Q: What does r2SCAN+rVV10 give for a free-standing (-111) film of 6 cation layers cut from monoclinic (P21/c) Hf0.5Zr0.5O2 (Hf and Zr in alternate planes, bare, doped with 2 Nd for Hf and 1 O vacancy per 44 Å² cell, dopants in the second cation layer) (remark: not checked against measurements; includes a move of the O vacancy to the surface)?
A: The mean effective co-ordination number of neodymium is 7.25, the average nearest-neighbor bond length of Nd is 2.369 Å, the avg. Nd partial charge (Bader) is 2.16 e, the shortest Nd–Nd distance is 3.66 Å, the closest Nd-to-O-vacancy distance is 4.60 Å and the average change in the vectors between bonded atoms far from any dopant is 0.06 Å.